| Compound | Space group | System | Theory | Result | lab value |
|---|---|---|---|---|---|
| Cd2 Mg1 S2 Se1 | Cc, no. 9 | - | r²SCAN+rVV10 | density 4.31 g/cc; energy above the lowest-energy combination of other phases 30 meV/atom; cohesive energy 3.26 eV atom⁻¹ | - |
| AuGaTe2 | I-42d | no spin | r²SCAN+rVV10 | density 7.32 g/cc; cohesive energy 3.19 eV atom⁻¹; N(E_F) 0.002 per eV per atom | - |
| Gd1 Te6 Th1 | Pm, no. 6 | - | r²SCAN+rVV10 | density 6.96 g/cc; energy above the lowest-energy combination of other phases 93 meV/atom; cohesive energy 4.23 eV atom⁻¹; N(E_F) 0.60 per eV per atom | - |
| cubic potassium tantalate | - | - | r2SCAN meta-GGA | density 7.01 g/cc; energy above the lowest-energy combination of other phases -87 meV/atom; cohesive energy 6.37 eV atom⁻¹ | density 7.012 g/cm³ (cubic perovskite) |
| Sr3WO6 (tristrontium tungstate) | R-3, no. 148 | - | r²SCAN+rVV10 | density 6.11 g/cc; energy above the lowest-energy combination of other phases 33 meV/atom; cohesive energy 6.15 eV atom⁻¹ | - |
| O6 Sn2 Zr1 | P-31m, no. 162 | - | r2SCAN meta-GGA | density 6.41 g/cc; energy above the lowest-energy combination of other phases 99 meV/atom; cohesive energy 5.61 eV atom⁻¹ | - |
| CsMgBr3 (cesium magnesium bromide) | P6_3/mmc, no. 194 | - | r²SCAN+rVV10 | density 4.14 g/cc; energy above the lowest-energy combination of other phases -39 meV/atom; cohesive energy 3.32 eV atom⁻¹ | - |
| MgTi5N6 | C2/m | - | DFT (PBEsol) | density 5.16 g/cc; energy above the lowest-energy combination of other phases -7 meV/atom; N(E_F) 0.33 per eV per atom | - |
| La1 Te4 Y2 | Cmcm, no. 63 | - | r²SCAN+rVV10 | density 5.93 g/cc; energy above the lowest-energy combination of other phases 20 meV/atom; cohesive energy 5.00 eV atom⁻¹; N(E_F) 0.40 per eV per atom | - |
| Lu2Zr2O7 | C2/m | - | r²SCAN+rVV10 | density 6.25 g/cc; energy above the lowest-energy combination of other phases 165 meV/atom; cohesive energy 7.44 eV atom⁻¹ | - |
| Cu1 La1 O3 | R-3c, no. 167 | - | r²SCAN+rVV10 | density 7.32 g/cc; energy above the lowest-energy combination of other phases -49 meV/atom; cohesive energy 5.72 eV atom⁻¹ | - |
| N3 O2 Zr8 | R-3m, no. 166 | - | r2SCAN meta-GGA | density 6.91 g/cc; energy above the lowest-energy combination of other phases 106 meV/atom; cohesive energy 6.79 eV atom⁻¹; N(E_F) 0.46 per eV per atom | - |
| Al2 Fe3 Ga1 | P4/mmm, no. 123 | - | r2SCAN meta-GGA | density 6.29 g/cc; energy above the lowest-energy combination of other phases 7 meV/atom; cohesive energy 4.21 eV atom⁻¹; N(E_F) 0.20 per eV per atom | - |
| In1 Pt2 Se3 | P-3m1, no. 164 | - | r2SCAN meta-GGA | density 9.47 g/cc; energy above the lowest-energy combination of other phases 13 meV/atom; cohesive energy 4.07 eV atom⁻¹; N(E_F) 0.23 per eV per atom | - |
| Pb8BiIn15O40 | Cm | - | r2SCAN meta-GGA | density 7.24 g/cc; energy above the lowest-energy combination of other phases 48 meV/atom; cohesive energy 4.15 eV atom⁻¹ | - |
| Al1 Co3 Fe2 | P-3m1, no. 164 | - | r2SCAN meta-GGA | density 7.66 g/cc; energy above the lowest-energy combination of other phases -2 meV/atom; cohesive energy 4.86 eV atom⁻¹; N(E_F) 0.15 per eV per atom | - |